Simulation summary

hybrid DFT (HSE06) run on HfO2/SiO2 on a (001)-oriented silicon substrate, O atom (bonded to 2 Si at 1.64 to 1.67 Å with an angle of 141°; 3.4 Å from the defect's centre; 1.0 Å into the amorphous SiO2 from the Si/SiO2 interface at the channel's upper face) at a Si dangling bond (backed by three Si) (charge 0; spin moment 1 μB; 0.6 Å into the Si from the Si/SiO2 interface at the channel's upper face) in a stack (remark: one small model of the interface) finished: IAO partial charge on O in the ground state = -0.90 e
hybrid DFT (HSE06) run on nitrided SiO2 on Si(001), O atom (bonded to 2 Si at 1.60 to 1.61 Å with an angle of 133°; 5.4 Å into the amorphous SiO2 from the interface) in a stack (remark: one small model of the interface) finished: IAO partial charge on O in the ground state = -0.92 e